Calculated properties

Mg2NiPd3Al2 (space group I4mm) by r²SCAN → theoretical band gap 0.00 eV
Na2BaSrSb2 (space group P-4m2) by PBEsol → lowest optical phonon at the zone centre (negative if imaginary) 54.15 cm⁻¹, mean electronic relative permittivity 6.983, long-wavelength refractive index (mean over directions) 2.643